Formula  System  Functional  Remark  E(q) − [E(q+1) + E(q−1)]/2 (positive means charge state q is never stable) [eV]
non-crystalline In–Ga–Zn oxide with [In]:[Ga]:[Zn] = 1:3:6  O vacancy holding one H (charge 0; as H on metal; the missing O was bonded to 1 Ga and 3 Zn; nearest metals Zn at 1.8 Å, Zn at 2.0 Å, Ga at 2.2 Å, Zn at 2.5 Å and Zn at 3.2 Å)  HSE06 hybrid DFT  not checked against measurements; a learned potential made the glass  1.03